r²SCAN+rVV10 gives monoclinic PaBa₂Na₃S₆ (C2/m, no. 12) a theoretical Eg^dir of 2.23 eV and a theoretical Eg (with SOC) of 2.12 eV.
HSE06 gives monoclinic MnMgP₂O₇ (P2₁/c, no. 14) a theoretical Eg^dir of 5.68 eV.
r²SCAN+rVV10 predicts that Rb4AuI2Cl (P2/m) has a theoretical Eg^dir of 3.69 eV and a theoretical Eg (with SOC) of 3.49 eV.
r²SCAN+U+rVV10 predicts that tetragonal VRb₃Cl₇ (P4/mbm, no. 127) has a theoretical Eg^dir of 0.94 eV.